We ran r2SCAN+U on WMo₇O₂₄ (R3, #146) and found that its formation enthalpy is -1.92 eV atom⁻¹.
When BeAlAsTe (Pmm2) is calculated with r2SCAN, the formation enthalpy is -0.48 eV atom⁻¹.
When ZrB (R-3m) is calculated with r2SCAN, the formation enthalpy is -0.76 eV atom⁻¹.
When YSc₄O (Cmcm, #63) is calculated with r2SCAN, the formation enthalpy is -0.94 eV atom⁻¹.
We ran HSE06 on Pb₂SnGeTe₄ (P1, #1) and found that its formation enthalpy is -0.30 eV atom⁻¹.
When Bi₅GaF₆ (R32, #155) is calculated with r2SCAN, the formation enthalpy is -1.61 eV atom⁻¹.
We ran r2SCAN on YTa₃O₆ (P6₃/mcm, #193) and found that its formation enthalpy is -2.97 eV atom⁻¹.
We ran PBEsol on Ta₃V₆WGe₂ (P3m1, #156) and found that its formation enthalpy is -0.25 eV atom⁻¹.